V2MoSi (space group Ama2), (110) surface, 7.7 Å film by HSE06 → E_vac − E_F 4.1 eV